transition-state theory on r2SCAN+rVV10 gives the reaction [C6H5N]H* + HfCp2Me2 → [C6H5N]Hf(C5H5)2Me* + CH4 (HfCp2Me2 = bis(cyclopentadienyl)dimethylhafnium) at a full inhibitor layer of aniline (bound by aniline → C6H6N* + ½ H2; 2.0 per nm²) on bare W(110) (1.48 nm² cell, gas at 10 Pa) (remark: not checked against measurements; with estimated vibrations) a log10(net TOF / s⁻¹) at 150 °C, without competing reactions of -0.9, a log10(net TOF / s⁻¹) at 250 °C, without competing reactions of -1.5 and a log10(net TOF / s⁻¹) at 350 °C, without competing reactions of -1.8.
transition-state theory on HSE06-D3(BJ)//r2SCAN+rVV10 gives the reaction Mo(PhEt)2 → Mo(PhEt)* + PhEt (Mo(PhEt)2 = bis(ethylbenzene)molybdenum) on amorphous Al2O3 with 7.2 OH per 100 Å² of surface (2.22 nm² cell, gas at 10 Pa) (remark: r2SCAN+rVV10 missed its lab check on sticking probabilities; a lower path may exist; one patch of a glass that a learned potential made; other bonds change too; the saddle may be that of another motion; the slab has a lower form; with estimated vibrations) a log10(net TOF / s⁻¹) at 150 °C, without competing reactions of -13.7, a log10(net TOF / s⁻¹) at 250 °C, without competing reactions of -11.3, a log10(net TOF / s⁻¹) at 350 °C, without competing reactions of -9.9 and a log10(net TOF / s⁻¹) at 450 °C, without competing reactions of -8.8.
transition-state theory on rev-vdW-DF2//r2SCAN+rVV10 predicts that the reaction [C6H6N]* + HfCl4 → Cl* + [C6H6N]HfCl3 at a full inhibitor layer of aniline (bound by aniline → C6H6N* + H*; 4.5 per nm²) on bare C54-TiSi2(001) slab (1.57 nm² cell, gas at 10 Pa) (remark: not checked against measurements; from a constrained structure, not a true saddle; the slab has a lower form; with estimated vibrations) has a log10(net TOF / s⁻¹) at 150 °C, without competing reactions of -17.7, a log10(net TOF / s⁻¹) at 250 °C, without competing reactions of -14.5 and a log10(net TOF / s⁻¹) at 350 °C, without competing reactions of -12.2.
transition-state theory on r2SCAN+rVV10 gives the reaction MoO2Cl2 → MoO2Cl* + Cl* at a full inhibitor layer of aniline (bound by aniline → C6H6N* + ½ H2; 2.6 per nm²) on bare Mo(110) (1.54 nm² cell, gas at 10 Pa) (remark: not checked against measurements; from a constrained structure, not a true saddle; the adsorbed precursor is ionized, so this holds only at about one per cell; the product can fall back, so it assumes a further step that takes 1 s; the top may be a constrained point on the way into the layer; with estimated vibrations) a log10(net TOF / s⁻¹) at 250 °C, without competing reactions of -10.9, a log10(net TOF / s⁻¹) at 400 °C, without competing reactions of -11.6 and a log10(net TOF / s⁻¹) at 550 °C, without competing reactions of -12.1.
transition-state theory on optB88-vdW//r2SCAN+rVV10 predicts that the reaction [C4H9S]* + MoCl5 → Cl* + [C4H9S]MoCl4 at a full inhibitor layer of butanethiol (bound by BuSH + OH* → C4H9S* + H2O; 5.7 per nm²) on wurtzite-type CoO(0001) surface with a bridging OH coverage of 5.7 nm⁻² (model of the native oxide of Co) (1.40 nm² cell, gas at 10 Pa) (remark: not checked against measurements; a higher saddle may lie on the way; from a constrained structure, not a true saddle; in the adsorbed product the ligand only bridges to the surface; its electronic state is in doubt; other bonds change too; the separated products may be too high; this method nearly closes the oxide's gap; with estimated vibrations) has a log10(net TOF / s⁻¹) at 250 °C, without competing reactions of -14.7, a log10(net TOF / s⁻¹) at 400 °C, without competing reactions of -11.5 and a log10(net TOF / s⁻¹) at 550 °C, without competing reactions of -9.4.
transition-state theory on optB88-vdW//r2SCAN+rVV10 gives the reaction [C5H7O2]* + RuCp2 → C5H5* + [C5H7O2]Ru(C5H5)* (RuCp2 = bis(cyclopentadienyl)ruthenium) at a full inhibitor layer of acetylacetone (enol) (bound by Hacac → C5H7O2* + ½ H2; 3.4 per nm²) on pristine (100) surface of TiN (1.78 nm² cell, gas at 10 Pa) (remark: not checked against measurements; from a constrained structure, not a true saddle; the final products' energy is unknown; with estimated vibrations) a log10(net TOF / s⁻¹) at 150 °C, without competing reactions of -63.9, a log10(net TOF / s⁻¹) at 250 °C, without competing reactions of -51.6 and a log10(net TOF / s⁻¹) at 350 °C, without competing reactions of -43.2.
transition-state theory on rev-vdW-DF2//r2SCAN+rVV10 predicts that the reaction C3H9Si* + H2O → C3H10OSi + H* at a full inhibitor layer of (dimethylamino)trimethylsilane (bound by SiMe3(NMe2) + H* → SiC3H9* + C2H7N; 2.8 per nm²) on amorphous SiO2 with 4.1 OH per 100 Å² of surface (1.45 nm² cell, gas at 10 Pa) (remark: r2SCAN+rVV10 missed its lab check on layers' densities and losses; one patch of a glass that a learned potential made; the loss may only thin the layer; the slab has a lower form) has a log10(net TOF / s⁻¹) at 150 °C, without competing reactions of -13.5, a log10(net TOF / s⁻¹) at 250 °C, without competing reactions of -10.8, a log10(net TOF / s⁻¹) at 350 °C, without competing reactions of -8.9 and a log10(net TOF / s⁻¹) at 450 °C, without competing reactions of -7.6.
transition-state theory on r2SCAN+rVV10 gives the reaction O-H* + MoCl5 → O-MoCl4* + HCl at a full inhibitor layer of 3-hexyne (bound by hexyne + H* → C6H11*; 2.5 per nm²) on amorphous HfO2 with 6.7 OH per 100 Å² of surface (1.19 nm² cell, gas at 10 Pa) (remark: not checked against measurements; an unconfirmed saddle; one patch of a glass that a learned potential made; the adsorbed precursor is ionized, so this holds only at about one per cell; with estimated vibrations) a log10(net TOF / s⁻¹) at 250 °C, without competing reactions of 1.6, a log10(net TOF / s⁻¹) at 400 °C, without competing reactions of 1.0 and a log10(net TOF / s⁻¹) at 550 °C, without competing reactions of 0.7.
transition-state theory on r2SCAN+rVV10 gives the reaction [C4H9O3P]H* + MoCl5 → [C4H9O3P]MoCl4* + HCl at a full inhibitor layer of butylphosphonic acid (bound by BuPO3H2 + H* → PC4H10O3* + H2; 5.1 per nm²) on Si(100)-(2×1), with one H on each dimer atom (1.18 nm² cell, gas at 10 Pa) (remark: not checked against measurements; a chelated product may be lower; from a constrained structure, not a true saddle; its electronic state is in doubt; the separated products may be too high; the true top may be higher; with estimated vibrations) a log10(net TOF / s⁻¹) at 250 °C, without competing reactions of -14.6, a log10(net TOF / s⁻¹) at 400 °C, without competing reactions of -11.4 and a log10(net TOF / s⁻¹) at 550 °C, without competing reactions of -9.3.
transition-state theory on optB88-vdW//r2SCAN+rVV10 gives the reaction Ru(tmm)(CO)3 → Ru(tmm)(CO)2* + CO* (Ru(tmm)(CO)3 = tricarbonyl(trimethylenemethane)ruthenium) at a full inhibitor layer of methanethiol (bound by MeSH → CH3S* + ½ H2; 6.3 per nm²) on bare Ru(0001) (1.57 nm² cell, gas at 10 Pa) (remark: not checked against measurements; a spectator ligand has slipped on or left its metal; from a constrained structure, not a true saddle; the inhibitors move aside, over an unknown barrier; the product can fall back, so it assumes a further step that takes 1 s; the top may be a constrained point on the way into the layer; with estimated vibrations) a log10(net TOF / s⁻¹) at 150 °C, without competing reactions of -20.3, a log10(net TOF / s⁻¹) at 250 °C, without competing reactions of -18.7 and a log10(net TOF / s⁻¹) at 350 °C, without competing reactions of -17.9.
transition-state theory on r2SCAN+rVV10 predicts that the reaction O-H* + Zr(NMe2)4 → O-Zr(NMe2)3* + HNMe2 (Zr(NMe2)4 = tetrakis(dimethylamido)zirconium) at a full inhibitor layer of acetic acid (bound by AcOH + OH* → C2H3O2* + H2O; 4.5 per nm²), less one molecule per cell, on hydroxylated (-111) surface of monoclinic ZrO2, with 4.5 bridging OH groups per nm² (1.33 nm² cell, gas at 10 Pa) (remark: not checked against measurements; an unconfirmed saddle; with estimated vibrations) has a log10(net TOF / s⁻¹) at 150 °C, without competing reactions of 4.2, a log10(net TOF / s⁻¹) at 250 °C, without competing reactions of 4.1 and a log10(net TOF / s⁻¹) at 350 °C, without competing reactions of 3.4.
transition-state theory on HSE06-D3(BJ)//r2SCAN+rVV10 gives the reaction O-H* + Hf(NMe2)4 → O-Hf(NMe2)3* + HNMe2 (Hf(NMe2)4 = tetrakis(dimethylamido)hafnium) at a full inhibitor layer of (dimethylamino)trimethylsilane (bound by SiMe3(NMe2) + H* → SiC3H9* + C2H7N; 2.7 per nm²) on amorphous MoO3 with 4.1 OH per nm² (a model of molybdenum's native oxide) (1.46 nm² cell, gas at 10 Pa) (remark: not checked against measurements; a surface atom is drawn up, over an unknown barrier; from a constrained structure, not a true saddle; its electronic state is in doubt; may be too low, as electrons probably enter the slab's coarsely sampled conduction band; one patch of a glass that a learned potential made; the top may be a constrained point on the way into the layer; with estimated vibrations) a log10(net TOF / s⁻¹) at 150 °C, without competing reactions of -7.3, a log10(net TOF / s⁻¹) at 250 °C, without competing reactions of -6.6 and a log10(net TOF / s⁻¹) at 350 °C, without competing reactions of -6.1.
transition-state theory on optB88-vdW//r2SCAN+rVV10 gives the reaction [C2H3O2]* + Ru(EtCp)(dmpd) → dmpd* + [C2H3O2]Ru(EtCp) (Ru(EtCp)(dmpd) = (2,4-dimethylpentadienyl)(ethylcyclopentadienyl)ruthenium) at a full inhibitor layer of acetic acid (bound by AcOH + NH2* → C2H3O2* + NH3; 4.3 per nm²), less one molecule per cell, on amorphous Si3N4 with 4.3×10¹⁴ cm⁻² NH2 and 4.3×10¹⁴ cm⁻² NH (1.16 nm² cell, gas at 10 Pa) (remark: not checked against measurements; from a constrained structure, not a true saddle; its edge-sharing tetrahedra may be unusually reactive; one patch of a glass that a learned potential made; the final products' energy is unknown; the slab has a lower form; with estimated vibrations) a log10(net TOF / s⁻¹) at 150 °C, without competing reactions of -44.9, a log10(net TOF / s⁻¹) at 250 °C, without competing reactions of -36.4 and a log10(net TOF / s⁻¹) at 350 °C, without competing reactions of -30.7.
transition-state theory on r2SCAN+rVV10 predicts that the reaction Hf(NEtMe)4 → Hf(NEtMe)3* + NEtMe* (Hf(NEtMe)4 = tetrakis(ethylmethylamido)hafnium) on bare Cu(100) slab (1.01 nm² cell, gas at 10 Pa) (remark: this method missed its lab check on sticking probabilities; crowded by its periodic images; the product can fall back, so it assumes a further step that takes 1 s) has a log10(net TOF / s⁻¹) at 150 °C, without competing reactions of 4.0, a log10(net TOF / s⁻¹) at 250 °C, without competing reactions of 3.6, a log10(net TOF / s⁻¹) at 350 °C, without competing reactions of 2.2 and a log10(net TOF / s⁻¹) at 450 °C, without competing reactions of -0.5.
transition-state theory on optB88-vdW//r2SCAN+rVV10 predicts that the reaction N-H* + MoOF4 → N-MoF4(OH)* on AlN(0001), with NH2 on three in four of the top Al atoms and NH3 on the rest (1.00 nm² cell, gas at 10 Pa) (remark: r2SCAN+rVV10 missed its lab check on sticking probabilities; a lower path may exist; includes a surface proton's move; other bonds change too; the polar slab has an unscreened field; the product can fall back, so it assumes a further step that takes 1 s; with estimated vibrations) has a log10(net TOF / s⁻¹) at 150 °C, without competing reactions of -0.8, a log10(net TOF / s⁻¹) at 250 °C, without competing reactions of -3.1, a log10(net TOF / s⁻¹) at 350 °C, without competing reactions of -4.7 and a log10(net TOF / s⁻¹) at 450 °C, without competing reactions of -5.8.
transition-state theory on optB88-vdW//r2SCAN+rVV10 predicts that the reaction [C4H9O3P]H* + MoCl5 → [C4H9O3P]MoCl4* + HCl at a full inhibitor layer of butylphosphonic acid (bound by BuPO3H2 + OH* → PC4H10O3* + H2O; 3.4 per nm²) on amorphous TiO2 with 4.1 OH per 100 Å² of surface (1.46 nm² cell, gas at 10 Pa) (remark: not checked against measurements; from a constrained structure, not a true saddle; one patch of a glass that a learned potential made; the products lie above the transition state; with estimated vibrations) has a log10(net TOF / s⁻¹) at 250 °C, without competing reactions of 0.2, a log10(net TOF / s⁻¹) at 400 °C, without competing reactions of 0.4 and a log10(net TOF / s⁻¹) at 550 °C, without competing reactions of 0.3.